DFT results

Compound	Space group	Functional	Result
strontium magnesium tungstate	Fm-3m	r2SCAN shifted to the HSE06 gap	long-wavelength refractive index 2.04; clamped-ion dielectric permittivity ε(∞) 4.17; index of refraction at 589 nm 2.10; Abbe number 26; E_onset (direct absorption, α = 1/μm) 4.57 eV; calculated onset energy in excess of the band gap Eg 0.24 eV
C14H16N6O4	P21	r2SCAN+rVV10 shifted to the HSE06 gap	long-wavelength refractive index 1.70; clamped-ion dielectric permittivity ε(∞) 2.88; index of refraction at 589 nm 1.73; long-wavelength refractive-index anisotropy 0.178; optical anisotropy Δn (589 nm) 0.195; Abbe number 33
NHS2O4F2	P21	r2SCAN+rVV10 shifted to the HSE06 gap	long-wavelength refractive index 1.55; clamped-ion dielectric permittivity ε(∞) 2.39; index of refraction at 589 nm 1.56; long-wavelength refractive-index anisotropy 0.063; optical anisotropy Δn (589 nm) 0.066; Abbe number 78
Li2MnCl4 (lithium manganese chloride)	Imma	r2SCAN+U shifted to the HSE06 gap	long-wavelength refractive index 1.71; clamped-ion dielectric permittivity ε(∞) 2.94; index of refraction at 589 nm 1.74; long-wavelength refractive-index anisotropy 0.015; optical anisotropy Δn (589 nm) 0.016; Abbe number 46
α-Ni2P2O7	P21/c	r2SCAN+U shifted to the HSE06 gap	long-wavelength refractive index 1.72; clamped-ion dielectric permittivity ε(∞) 2.96; index of refraction at 589 nm 1.74; long-wavelength refractive-index anisotropy 0.040; optical anisotropy Δn (589 nm) 0.043; Abbe number 59
Yb2Zn(SO4)2(TeO3)2	P-1	r2SCAN shifted to the HSE06 gap	long-wavelength refractive index 1.70; clamped-ion dielectric permittivity ε(∞) 2.88; index of refraction at 589 nm 1.71; long-wavelength refractive-index anisotropy 0.067; optical anisotropy Δn (589 nm) 0.071; Abbe number 56
Na4YPu3S8 (sodium yttrium plutonium sulfide)	R-3m	r2SCAN shifted to the HSE06 gap	long-wavelength refractive index 2.26; clamped-ion dielectric permittivity ε(∞) 5.11; index of refraction at 589 nm 2.46; long-wavelength refractive-index anisotropy 0.250; optical anisotropy Δn (589 nm) 0.399; E_onset (direct absorption, α = 1/μm) 2.34 eV
Na4DySc3Te8 (sodium dysprosium scandium telluride)	R-3m	r2SCAN+rVV10 shifted to the HSE06 gap	long-wavelength refractive index 2.76; clamped-ion dielectric permittivity ε(∞) 7.60; index of refraction at 589 nm 3.49; long-wavelength refractive-index anisotropy 0.262; optical anisotropy Δn (589 nm) 0.850; E_onset (direct absorption, α = 1/μm) 2.11 eV
PbRhIO6	P312	r2SCAN shifted to the HSE06 gap	long-wavelength refractive index 2.27; clamped-ion dielectric permittivity ε(∞) 5.14; index of refraction at 589 nm 2.39; long-wavelength refractive-index anisotropy 0.165; optical anisotropy Δn (589 nm) 0.218; E_onset (direct absorption, α = 1/μm) 3.02 eV
KCe2Cl4F3	Cmmm	r2SCAN+U shifted to the HSE06 gap	long-wavelength refractive index 1.56; clamped-ion dielectric permittivity ε(∞) 2.45; index of refraction at 589 nm 1.58; long-wavelength refractive-index anisotropy 0.098; optical anisotropy Δn (589 nm) 0.104; Abbe number 63
K2FeSnCl6	P-1	r2SCAN+U+rVV10 shifted to the HSE06 gap	long-wavelength refractive index 1.88; clamped-ion dielectric permittivity ε(∞) 3.53; index of refraction at 589 nm 1.95; long-wavelength refractive-index anisotropy 0.027; optical anisotropy Δn (589 nm) 0.029; Abbe number 17
lithium manganese borate	P-6	r2SCAN+U shifted to the HSE06 gap	long-wavelength refractive index 1.71; clamped-ion dielectric permittivity ε(∞) 2.93; index of refraction at 589 nm 1.73; long-wavelength refractive-index anisotropy 0.038; optical anisotropy Δn (589 nm) 0.040; Abbe number 50